InAl4PSb4 [I-4], (100) surface, 14.4 Å film by WC (remark: doubtful: it includes the strain energy of another functional's geometry) → surface energy σ 0.9 J/m2
MnCo4 [I4/m], (110) surface, 11.6 Å film by BEEF-vdW (remark: doubtful: it includes the strain energy of another functional's geometry) → surface energy σ 2.4 J/m2
orthorhombic Ga$_{5}$PAs$_{4}$ (100) surface [Imm2], 7.9 Å film by DFT-r2SCAN → surface energy σ 0.8 J/m2
monoclinic Mg$_{3}$Zn$_{3}$S$_{5}$Se (010) surface [Cm], 17.7 Å film by DFT (LDA) (remark: doubtful: it includes the strain energy of another functional's geometry) → surface energy σ 0.7 J/m2